Computed values

At the PW6B95-D3(BJ)//ωB97X-D3(BJ) level, the gas-phase WH3Cl3 + BH3 ligand-exchange product complex before dissociation into WH4Cl2 and BH2Cl (spin-zero state) (remark: not checked against measurements) shows an enthalpy change from the free reactants at 298 K of -113.5 kJ/mol.

According to DD-PBE0, an O vacancy holding one H in amorphous In-Si oxide (In:Si = 14:1) (mean value over the sites) (remark: a learned potential made the glass; not checked against measurements; some of its traps are shallow in r2SCAN, and may ionise in a larger cell; leaves out sites that trap nothing; at some sites another trap is over 1 eV lower) has a trap depth E_c − E_t (+/-) of -0.80 eV and a depth of the ε(+1/-1) transition level below the CBM, after any downhill hop at each charge of -1.03 eV.

According to HISS + transition-state theory with a kT/h prefactor, a Si dangling bond (backed by two Si and one Ge, a centre of the Pb family) near the interface of SiO2/Si0.5Ge0.5(001) interface with the Si0.5Ge0.5 strained to Si (0.9 Å into the Si0.5Ge0.5 from interface 1, total charge 0, reaction: Si-H + H′2 → Si-H′ + HH′) (remark: one path at one site in one model; the products have a lower arrangement; the same calculation in HSE06 missed its lab check) has a log10 of the reverse-reaction rate per second with zero-point vibrational energy correction, 125 °C of -19.5 and a log10 of the reverse-reaction rate per second with zero-point vibrational energy correction, 400 °C of -6.0.

According to optB88-vdW on rev-vdW-DF2 geometries, an ordered monolayer of the thiol C6HF5S (R-SH → RS* + H*, R = pentafluorophenyl, H* on a surface anion) on bare monoclinic HfO2(001) (1.9 molecules per nm², 1 per cell) (remark: not checked against measurements; the surface may rebuild to a lower form; the reference surface relaxed to a lower form) has a reaction energy per molecule relative to the uncoated surface and gas-phase molecules (negative = favorable) of -2.26 eV.

According to r2SCAN molecular dynamics, one impact of a neutral 25 eV Ar atom on Si(110), with one H on each top Si atom (incident along the normal, on a line that passes 1.30 Å from H 1.2 Å above the top and 1.31 Å from Si at the top, slab at 0 K) (remark: not checked against measurements; one trajectory, not a mean) has a KE of reflected Ar of 1.97 eV, a reflected Ar energy as a percentage of its incident energy of 7.9 %, a polar exit angle θ_f of scattered Ar, measured from the normal of 19 deg and an Ar scattering angle on reflection (0 = undeflected) of 161 deg.

At the RPBE on r2SCAN geometries level, yttrium in place of an titanium atom in amorphous Ti42Si8N50 (averaged over the different sites) (remark: not checked against measurements; a learned potential made the glass; some hops differ from the host atom's; sites were chosen for an easy hop of the host's atom) shows a solute–vacancy binding energy for an adjacent Ti vacancy (positive = attraction) of 0.24 eV.

At the HSE level, C substituting for Si in alpha-Si3N4 [P31c] (Wyckoff 6c, CN = 4 (N), d_avg = 1.74 Å) shows a d_min(C–N), q = +1 of 1.38 angstrom and a displacement of C from the lattice site in charge state +1 of 0.62 angstrom.

According to r²SCAN, an O atom (of a hydroxyl; neighbours Zn at 1.90 Å (which has 4 O), Zn at 2.18 Å (5 O), Zn at 2.30 Å (5 O); H at 0.972 Å; 0.97 Å from the defect) at interstitial H (charge -1; as a hydroxyl; nearest metals Zn at 2.4 Å, Zn at 2.7 Å, Zn at 2.7 Å, In at 2.8 Å and In at 2.9 Å) in amorphous In-Zn oxide (In:Zn = 2:1) (remark: such values missed their lab check; a learned potential made the glass; it may ionize in a larger cell; metals trap two of the electrons, and in HSE06 such forms are almost never as stable as charge +1; includes a lasting rearrangement of the glass) has an electric quadrupole coupling constant C_Q of the O-17 nucleus of -6.71 MHz and a quadrupole asymmetry parameter η of 0.44.

At the ωB97X-D3(BJ) level, the product complex (PC) for Pt(CH2CHCH2)2 + HI → Pt(CH2CHCH2)I + CH3CHCH2 (protolysis, gas phase) (spin-zero state) shows a H–C separation for the bond created by the reaction of 1.10 angstrom and a Mayer bond order of the H–C bond formed in the reaction of 0.96.

According to TASK, a V_O–H complex near the Si(001)/SiO2 interface (5.3 angstroms inside the SiO2 (amorphous) from interface 1) (remark: one site in one model; the same calculation in HSE06 missed its lab check) has a thermodynamic charge-state transition energy (+1/0) from the top of the silicon valence band of 0.89 eV.

At the HSE06 on r2SCAN geometries level, an In atom (bonded to 5 O; 3.41 Å from the defect) at interstitial H (charge -1; as a hydroxyl; nearest metals In at 2.4 Å, In at 2.7 Å, In at 2.8 Å, Ga at 2.9 Å and In at 3.4 Å) in amorphous 10:1:1 indium-gallium-zinc oxide (remark: such values missed their lab check, which had only other elements; a learned potential made the glass; the structure isn't a minimum in HSE06; it may ionize in a larger cell; metals trap two of the electrons, and in HSE06 such forms are almost never as stable as charge +1; includes a lasting rearrangement of the glass) shows an indium-115 quadrupolar coupling C_Q of -204 MHz.

At the RPBE//rev-vdW-DF2 level, SiH2Cl adsorbed on F-precovered (17.7 nm⁻²) Si-terminated Mo3Si(110) (supercell area of 1.35 nm²) (remark: the same calculation in rev-vdW-DF2 missed its lab check on clean surfaces; the surface itself rearranges) shows a ΔE_form with SiH4, HCl and H2 gases as the energy reference of 1.44 eV and a ΔE_ads relative to the clean surface (positive = weaker adsorption) of 2.80 eV.

At the transition-state theory on r2SCAN+rVV10 level, the reaction Si-N + H2S → Si-SH + H-N of one molecule with one Si-N bond in Si2N2O in the amorphous state (one site selected as typical, initial bond length 1.75 Å, attacked Si linked to 1 O and 3 N, leaving-group N to 3 Si at 87° and 134° to the bond being broken) (remark: not checked against measurements; a learned potential made the glass; may be several orders of magnitude too high; the attacked bond doesn't fully break; no tunnelling or back reaction) shows a log10 of the rate constant in s⁻¹ from the pre-reaction complex at 25 °C of -49.5 and a reaction rate per bond at 25 °C in equilibrium with a gas reservoir at 1 bar (log10 of the value in s⁻¹) of -59.6.

At the r2SCAN+rVV10 on rescaled rev-vdW-DF2 geometries level, H substituting for one Ir atom in the first layer of the Ir(100) surface (H sitting off-center within the vacancy, E_f of the vacancy included) (remark: the same calculation in rev-vdW-DF2 missed its lab check on pure metals; the real surface reconstructs, unlike this one; metastable, as the impurity lies lower away from the site) shows a substitution energy of H for Ir, H from gaseous ½ H2, Ir returned to solid Ir of 0.79 eV and a segregation energy relative to the equivalent site 3.8 Å below the surface (negative if this site is favored) of -1.22 eV.

At the TASK on r2SCAN geometries level, Al-substituted GaN (P63mc, Ga-site dopant fraction 2.78%, dopant concentration 1.2×10²¹ cm⁻³) (regularly spaced neutral dopants, constrained to the pristine r2SCAN cell, no SO coupling) (remark: the same calculation in HSE06 missed its lab check) shows a theoretical Δ(E_C − E_V) on doping for the host-like band edges of 0.051 eV.

According to r2SCAN+rVV10, a C atom (in CH3AlCl; bonded to 3 H and Al) of reacted AlMe2Cl (split into CH3AlCl (on Ga and O) and CH3 (on Ga)) on clean (010) surface of β-Ga2O3 (adsorbate coverage of 0.73 per nm²) (remark: the surface is metastable, as it has a lower form; other products may be lower) has a minimum bond distance r_min(C–H) of 1.09 angstrom, a longest C-H bond distance of 1.10 angstrom, a C-Al bond distance of 1.93 angstrom and a perpendicular height above the outermost heavy atom of the adsorbate-free substrate of 2.7 angstrom.